Compound & Symmetry & Case & Method & Result \\
\hline
rhombohedral HfMgN$_{2}$ & R$\bar{3}$m, no. 166 & external pressure of 2.5 GPa & WC & computed band gap E$_{g}$ 1.07 eV \\
Sb2STeSe & P2/m & - & DFT-LDA & wavenumber of the lowest-lying optical phonon at the Brillouin zone centre (negative if imaginary) 51.50 cm⁻¹ \\